Computed values

Sc3RuPt2, (10-10) film, about 12 Å thick ({211} on the underlying cubic axes), with Ir for the outermost Pt by PBEsol -> ⟨dNN⟩ 2.668 angstrom, thickness between the outermost atoms 10.43 angstrom, shortest interatomic distance between a substituted site and the remainder of the film 2.502 angstrom
NbRhCuIn (F-43m), (110) surface, 4.4 Å film by r2SCAN+rVV10 -> surface energy σ 1.91 J m⁻²
monoclinic Fe₂Ir (C2/m, no. 12) by PBEsol (remark: doubtful: it relaxed to a cell whose proportions differ from the given one's by over 8%) -> formation energy 0.01 eV per atom
Cr3CN (Cmcm), P substituting for N, 1 in 6 by HSE06 -> substitution energy E_sub 2.39 eV
tetragonal Al₄CoGe₂Sc₂ (I4/mmm, no. 139) by PET-OMat-S (machine-learned potential) -> formation energy -0.60 eV per atom
tetragonal AuCaGa₂Pd (100) (P4/nmm, no. 129), 6.3 Å film by HISS (remark: doubtful: it includes the strain energy of another functional's geometry) -> surface energy σ 0.99 J m⁻²
BeHgZnTe3 (Imm2), (010) surface, 8.5 Å film by HSE06 -> ⟨dNN⟩ 2.547 angstrom, film thickness (nucleus to nucleus) 6.862 angstrom, shortest interatomic distance d_min 2.381 angstrom
chalcopyrite-type CuN₂P, N-site Se (Se_N), 1 in 20 by HSE06 -> theoretical largest eigenvalue gap in the neighborhood of the Fermi level 1.183 eV, theoretical electronic gap between occupied and empty levels 1.183 eV, net spin magnetisation per cell 1 μ_B, largest single-site spin moment (m_max) 0.210 μ_B
rhombohedral In₂S₅Zn₂ (R3m, no. 160), Zn-site Ga (Ga_Zn) (site 1 of 2), 1 in 8 by PET-OMat-S+D3(BJ) (machine-learned potential) -> substitution energy E_sub 0.99 eV
tetragonal NV₈ (P4₂/mnm, no. 136) by HSE06 -> mean density of states in a window of roughly ±0.4 eV centred on EF 0.733 states/eV per atom
monoclinic Hf₂Se₈TiZr (C2/m, no. 12), Hf-site vanadium, 1 in 8 by rVV10 -> substitution energy E_sub 2.25 eV
orthorhombic AuInTe₂ (Pccm, no. 49), 2D form, 2 layers by r2SCAN+D3(BJ) -> cleavage energy 0.34 J m⁻²
monoclinic NbSb₄V (010) (Cm, no. 8), 5.4 Å film by PBEsol -> workfunction 4.38 eV
hexagonal C₂GaV₃ (P6₃/mmc, no. 194), neutral Ga vacancy (Vac_Ga), 48-atom cell by HSE06 -> mean density of states in a window of roughly ±0.4 eV centred on EF 0.395 states/eV per atom
orthorhombic Mg₉Sr₃Zn₂ (Immm, no. 71), neutral Sr vacancy (V_Sr) (17-fold site), 42-atom cell, from the pure elements by r2SCAN (remark: doubtful) -> defect formation energy 1.55 eV
tetragonal BrCl₂RbSr (100) (P4/mbm, no. 127), 7.6 Å film by r2SCAN -> surface energy σ 0.25 J m⁻²